{"formula": "monoclinic Bi₅SbS₄Te₅", "sg": "Cm, no. 8", "xc": "DFT-LDA", "remark": "doubtful", "mh* (harmonic average over directions) [m_e]": 0.286}
{"formula": "orthorhombic AlWO₄", "sg": "Cmmm, no. 65", "case": "(100) surface plane, 15.9 Å thick", "xc": "r2SCAN meta-GGA", "remark": "doubtful", "work function Φ [eV]": 7.11}
{"formula": "orthorhombic CuIr₂Sr₂Si₃", "sg": "Amm2, no. 38", "xc": "r²SCAN+SOC", "remark": "doubtful: it includes the strain energy of another functional's geometry", "heat of formation [eV atom⁻¹]": -0.71}
{"formula": "SrCaTi2F12", "sg": "R-3m", "xc": "r2SCAN meta-GGA", "average electron effective mass [m_e]": 5.33}
{"formula": "rhombohedral ordered Mg₀.₄Cd₀.₆S₀.₈Se₀.₂", "sg": "R3m, no. 160", "case": "(112̄0) surface plane, 8.2 Å thick", "xc": "MS-PBEl", "electron affinity [eV]": 3.56}
{"formula": "tetragonal Nb₂ScSi₂", "sg": "P4/mbm, no. 127", "case": "neutral niobium antisite on the scandium site (Nb(Sc)), relative to the pure elements, supercell of 30 atoms", "xc": "HSE06 hybrid DFT", "remark": "doubtful: it includes the strain energy of another functional's geometry", "ΔEf [eV]": 0.08}
{"formula": "Ca2MgTeS2", "sg": "Immm", "xc": "SevenNet-0 (machine-learned potential)", "compression modulus [GPa]": 50}
{"formula": "monoclinic NiCo₃Ge₈", "sg": "C2, no. 5", "case": "neutral germanium self-interstitial (Geᵢ), relative to the pure elements, supercell of 36 atoms", "xc": "r2SCAN meta-GGA", "ΔEf [eV]": 3.12}